Calculated properties

With G0W0@r²SCAN + r²SCAN relaxation energies, we obtain for interstitial P in wurtzite BeO (P63mc) (remark: a lower state may be missing; the host's gap may be too narrow; not converged with the cell's size; not checked against measurements) a (+/0) donor level above the valence band of 5.21 eV and an acceptor ionization energy (0/-) of 6.54 eV.
With dielectric-dependent range-separated hybrid r²SCAN, we obtain for substitutional S on the Sn site in freestanding 1T-SnS$_{2}$ monolayer (remark: such values missed their lab check) a (2+/0) transition level above the valence band of 1.03 eV, a (2+/0) transition level below the conduction band of 2.56 eV and a vacuum-aligned ε(+2/0) of -7.00 eV.
With HSE06, we obtain for Os$_{\mathrm{Hf}}$ in baddeleyite-type hafnium dioxide (M$_{tot}$ = 1 μ_B at q = -1, M$_{tot}$ = 0 μ_B at q = -2) a (-/2-) double acceptor level above the valence band of 4.62 eV and a (-/2-) double acceptor level below the conduction band of 1.10 eV.
Calculations on P$_{\mathrm{O}}$ in ferroelectric LN with DD-RSH-CAM (remark: an unsure finite-size correction; this method missed its lab check) yield a (5+/3+) transition level above the valence band of 3.91 eV and a (5+/3+) transition level below the conduction band of 2.38 eV.
With HISS, we obtain for Cd on Al's site in alpha-Al2O3 (R-3c) (net spin 2 μB at charge +1 and 1 μB at charge 0) (remark: this method missed its lab check) a (+/0) donor level above the valence band of 1.17 eV and a donor ionization energy (+/0) of 8.27 eV.
Calculations on Ti adatom on free-standing monolayer SnO with rev-vdW-DF2 (remark: the electrons may not be bound; the same atoms are lower as another defect; one charge is never the lowest in HSE06 (negative U); an unsure charge correction; such values missed their lab check) yield a (-/2-) double acceptor level above the valence band of 3.54 eV, a (-/2-) double acceptor level below the conduction band of -0.50 eV and a vacuum-aligned ε(-1/-2) of -2.04 eV.
Calculations on Hg$_{\mathrm{Si}}$ in quartz (silicon dioxide) (P3$_{2}$21, No. 154) (spin state with total moment 1 μB for defect charge -1 and 0 μB for defect charge -2, metastable form of the defect at charge -2) with HSE06 yield a (-/2-) double acceptor level above the valence band of 3.95 eV and a (-/2-) double acceptor level below the conduction band of 3.87 eV.
With r2SCAN, we obtain for the C$_{\mathrm{Si}}$–Au$_{\mathrm{Si}}$ pair in diamond cubic silicon (Fd$\bar{3}$m, No. 227) (M$_{tot}$ = 0 μ_B at q = +1, M$_{tot}$ = 1 μ_B at q = 0) (remark: this method missed its lab check) a (+/0) donor level above the valence band of 0.11 eV and a donor ionization energy (+/0) of 0.66 eV.
Calculations on Cl on As's site in zinc-blende GaAs (F-43m) (in its lowest form at each charge) with r2SCAN yield a (2+/0) transition level above the valence band of 0.86 eV, a d(E$_{T}$ − E$_{V}$)/dp, +2/0 level of -33 meV/GPa and a d[E$_{C}$ − ε(+2/0)]/dP of 143 meV/GPa.
With r²SCAN+rVV10+SOC, we obtain for H on Se's site in free-standing monolayer PdSe2 (pentagonal) (remark: such values missed their lab check) a (+/0) donor level above the valence band of 0.46 eV, a donor ionization energy (+/0) of 1.14 eV, a vacuum-aligned ε(+1/0) of -5.15 eV, an acceptor ionization energy (0/-) of 0.83 eV, a (0/-) acceptor level below the conduction band of 0.78 eV and a vacuum-aligned ε(0/-1) of -4.78 eV.
Calculations on substitutional Cr on the Zr site in freestanding 1T-ZrS$_{2}$ monolayer with HSE06 (remark: a shallow level, mostly set by the cell's size; depends on the cell's size; one charge is never the lowest in HSE06 (negative U); such values missed their lab check) yield an acceptor ionization energy (0/-) of 0.24 eV, a (0/-) acceptor level below the conduction band of 1.82 eV and a vacuum-aligned ε(0/-1) of -6.87 eV.
With DD-RSH-CAM, we obtain for Sc$_{\mathrm{Mo}}$ in molybdenite (molybdenum(IV) sulfide) (P6$_{3}$/mmc, No. 194) (remark: less sure for a partly filled d or f shell; this method missed its lab check) an acceptor ionization energy (0/-) of 0.10 eV, a (0/-) acceptor level below the conduction band of 1.37 eV, a (-/2-) double acceptor level above the valence band of 0.89 eV and a (-/2-) double acceptor level below the conduction band of 0.57 eV.
With rev-vdW-DF2, we obtain for Hf adsorbed on free-standing single-layer 2H-WS$_{2}$ (remark: such values missed their lab check) a (2+/+) double donor level above the valence band of -0.51 eV, a (2+/+) double donor level below the conduction band of 2.37 eV and a vacuum-aligned ε(+2/+1) of -6.44 eV.
Calculations on the N$_{\mathrm{C}}$–F$_{\mathrm{C}}$ pair in 4H-silicon carbide (ground-state configuration in each charge state) with r2SCAN (remark: the pair may not be bound; not checked against measurements) yield a (2+/0) transition level above the valence band of 1.81 eV, a d(E$_{T}$ − E$_{V}$)/dp, +2/0 level of 11 meV/GPa and a d[E$_{C}$ − ε(+2/0)]/dP of -9 meV/GPa.
With HSE06, we obtain for Sn on Te's site in 2H-MoTe2 (P63/mmc) (remark: a charge may not be stable) a (-/2-) double acceptor level above the valence band of 0.95 eV and a (-/2-) double acceptor level below the conduction band of 0.25 eV.
With DD-RSH-CAM, we obtain for interstitial Si in alpha-GeTe (R3m) (remark: a lower state may be missing; spin-orbit coupling matters here, and is left out; may be too deep; a charge may not be stable; the guest may have taken a host atom's site; this method missed its lab check) a (2+/+) double donor level above the valence band of 0.15 eV and a (2+/+) double donor level below the conduction band of 0.40 eV.
With DD-RSH-CAM, we obtain for Mo$_{\mathrm{i}}$ in CuAu-ordered GaAlAs$_{2}$ (atomically ordered alloy) (remark: a lower state may be missing; less sure for a partly filled d or f shell; this method missed its lab check) a (2+/+) double donor level above the valence band of 0.48 eV, a (2+/+) double donor level below the conduction band of 1.55 eV, a (+/0) donor level above the valence band of 0.98 eV and a donor ionization energy (+/0) of 1.05 eV.
With HSE06, we obtain for V$_{\mathrm{O}}$ in cubic yttrium(III) oxide (Ia$\bar{3}$, No. 206) (M$_{tot}$ = 0 μ_B at q = +2, M$_{tot}$ = 1 μ_B at q = +1) a (2+/+) double donor level above the valence band of 3.05 eV and a (2+/+) double donor level below the conduction band of 2.61 eV.
With r²SCAN with HSE06 band edges, we obtain for Y$_{\mathrm{Si}}$ in zirconium orthosilicate (I4$_{1}$/amd, No. 141) (remark: the carriers may be the host's own; a charge may not be stable; less sure for a partly filled d or f shell; the host's gap may be too narrow; the carriers probably lie mostly on the host's atoms; this method missed its lab check) a (3+/2+) triple donor level above the valence band of 0.33 eV and a (3+/2+) triple donor level below the conduction band of 6.11 eV.
With dielectric-dependent range-separated hybrid r²SCAN, we obtain for Cd_In in free-standing monolayer InSe (remark: such values missed their lab check) a (+/0) donor level above the valence band of 0.95 eV, a donor ionization energy (+/0) of 2.23 eV, a vacuum-aligned ε(+1/0) of -5.99 eV, an acceptor ionization energy (0/-) of 1.45 eV, a (0/-) acceptor level below the conduction band of 1.73 eV and a vacuum-aligned ε(0/-1) of -5.50 eV.
With DD-RSH-CAM, we obtain for P$_{\mathrm{Sc}}$ in cubic scandium(III) oxide (Ia$\bar{3}$, No. 206) (site 8a, first coordination shell 6 × O, average site–O distance 2.12 Å) (remark: the host's gap may be too wide) a (2+/0) transition level above the valence band of 4.33 eV and a (2+/0) transition level below the conduction band of 2.95 eV.
Calculations on interstitial Ru in GeSi3 (P-4m2) (an ordered alloy) with DD-RSH-CAM (remark: a lower state may be missing; less sure for a partly filled d or f shell; a charge may not be stable; this method missed its lab check) yield a (+/0) donor level above the valence band of 0.04 eV and a donor ionization energy (+/0) of 0.86 eV.
With r²SCAN+rVV10+SOC, we obtain for vanadium on W's site in free-standing monolayer 2H-WSe2 (remark: a carrier spreads over the cell; such values missed their lab check) an acceptor ionization energy (0/-) of 0.40 eV, a (0/-) acceptor level below the conduction band of 1.01 eV and a vacuum-aligned ε(0/-1) of -4.69 eV.
Calculations on the V$_{\mathrm{B}}$–O$_{\mathrm{N}}$ pair in c-boron nitride (ground-state configuration in each charge state) with DD-r²SCAN (remark: not checked against measurements) yield an acceptor ionization energy (0/-) of 2.62 eV, a d(E$_{T}$ − E$_{V}$)/dp, 0/-1 level of 4 meV/GPa and a d[E$_{C}$ − ε(0/-1)]/dP of 0 meV/GPa.